## Pt [Fm-3m, No. 225], under uniaxial tension along [111], all other stress components relaxed
r²SCAN results
remark: not checked against measurements; a lower, probably false magnetic state was set aside; approximate; only a few wavevectors were tested
σ_true at first loss of stability (elastic instability): 6.48 GPa
relative elongation ΔL/L_0 at the first loss of stability: 4.4 %

## CoAl [Pm-3m, No. 221], (100) biaxial tension, equal in-plane strains, zero out-of-plane normal stress
r²SCAN results
remark: not checked against measurements; run without spin, though a magnetic state lies lower at the highest stress; approximate; only a few wavevectors were tested
σ_true at first loss of stability (elastic instability): 18.8 GPa
critical biaxial engineering strain ε_c for the first instability: 5.8 %

## Co [Fm-3m, No. 225], under (111)[11-2] shear, all other stress components relaxed
GGA-PBEsol results
remark: not checked against measurements; approximate; only a few wavevectors were tested
ideal strength (true stress, limited by phonon instability): 5.20 GPa
critical engineering shear strain γ_c for the first lattice instability: 9.0 %

## PdSi [Pnma, No. 62], MnP structure with b < a < c, under uniaxial tensile stress in the [010] direction
r²SCAN results
remark: not checked against measurements; approximate; only a few wavevectors were tested
σ_true at first loss of stability (elastic instability): 12.1 GPa
relative elongation ΔL/L_0 at the first loss of stability: 12.5 %

## TaC [Fm-3m, No. 225], under (110)[1-10] shear, all other stress components relaxed
r²SCAN results
remark: not checked against measurements; approximate; only a few wavevectors were tested
ideal strength (true stress, limited by phonon instability): 22.2 GPa
critical engineering shear strain γ_c for the first lattice instability: 7.8 %